First-principles data

With HSE06 on r2SCAN geometries, we obtain for an O atom (bonded to 2 In and 1 Zn; 2.43 Å from the defect) at interstitial H (charge -1; as a hydroxyl; nearest metals Zn at 2.3 Å, In at 2.5 Å, In at 2.6 Å, In at 3.0 Å and Ga at 3.5 Å) in amorphous InGaZnO4 of low density (5.53 g/cm³) (remark: such values missed their lab check; a learned potential made the glass; metals trap two of the electrons, and in HSE06 such forms are almost never as stable as charge +1; includes a lasting rearrangement of the glass; the sign means little, as η is near 1) a quadrupole coupling C_Q of ¹⁷O of -4.90 MHz.

Calculations on substitutional Sb on the Ga site at the (0001) extrinsic stacking fault in gallium nitride (GaN) (space group P6_3mc) (charge 0) with r2SCAN (remark: not checked against measurements; a lower structure may be missing) yield a segregation energy (on the site nearest the fault plane, negative if bound) of -0.058 eV, a segregation energy (on the lowest site near the fault, negative if bound) of -0.072 eV and a change in the fault energy per 1% of sites (estimated for a dilute random solution) of -2.0 mJ/m².

With RPBE-D3//r2SCAN+rVV10, we obtain for SiHMe3 adsorbed on amorphous SiO2 with 4.1 Si-CH3 per nm² (coverage 0.69 per nm², intact) (remark: not checked against measurements; one small patch, and a learned potential made the glass) an adsorption energy (negative if bound) of -0.46 eV.

Calculations on a substrate-free HfO2 film 8 cation layers thick, cut parallel to the (100) plane of the tetragonal P42/nmc crystal (indexed on a 3.6 × 3.6 × 5.2 Å cell, with 1 × (O replaced by 2 F) on each face per 37 Å² cell) with r2SCAN+rVV10 (remark: the same calculation in HSE06 missed its lab check; it may have no barrier to the lower form; only metastable; the k-mesh can miss a band edge) yield an ionisation energy (from the bulk band edge, face with the higher vacuum level) of 9.27 eV and an ionisation energy (from the bulk band edge, face with the lower vacuum level) of 8.64 eV.

With r2SCAN, we obtain for an O atom (neighbours In at 2.16 Å (which has 5 O), In at 2.16 Å (6 O), In at 2.19 Å (5 O), In at 2.29 Å (5 O)) in amorphous mixed oxide of indium, gallium and zinc in the atomic proportions 10:1:1 (defect-free, quenched sample 3) (remark: not checked against measurements; a learned potential made the glass) an initial-state O 1s binding-energy shift (relative to its element's mean in the defect-free film) of 0.02 eV.

With r2SCAN+rVV10, we obtain for an O dangling bond (backed by two Hf) with added H near the interface of amorphous HfO2 on monolayer WSe2 (1.4 Å into the amorphous HfO2 from interface 2) (remark: one site in one model; this method missed its lab check) a O-H bond length (charge state 0) of 0.967 Å, a harmonic O-H stretch wavenumber (charge state 0) of 3710 cm-1, an anharmonic O-H stretch wavenumber (charge state 0) of 3514 cm-1, a harmonic O-D stretch wavenumber (charge state 0) of 2701 cm-1 and an anharmonic O-D stretch wavenumber (charge state 0) of 2597 cm-1.

Calculations on a two-atom system of uncharged Sb and W in free space (lowest electronic state found, the interaction energy over the bare nuclei's repulsion) with scalar-relativistic r2SCAN (remark: not checked against measurements; lacks spin-orbit coupling, which matters here) yield a screening function (1.1 Å apart) of 0.00383, a screening function (1.2 Å apart) of 0.00275, a screening function (1.3 Å apart) of 0.00197, a screening function (1.4 Å apart) of 0.00141, a screening function (1.5 Å apart) of 0.000997 and a screening function (1.6 Å apart) of 0.000678.

With B2GP-PLYP-D3(BJ)//ωB97X-D3(BJ), we obtain for gaseous Al(iBu)3 (name: triisobutylaluminium (TIBA)) (remark: not checked against measurements; the ion is at best metastable) an adiabatic electron affinity of 0.05 eV and an anion vertical detachment energy of 0.82 eV.